First-principles data

[PBE0-D3(BJ)//ωB97X-D3(BJ)] gas-phase ion-pair formation e⁻ + BF3(NHMe2) → BF2(NHMe2)⁺ + F⁻ + e⁻ (remark: not checked against measurements): thermodynamic threshold energy at 0 K = 8.94 eV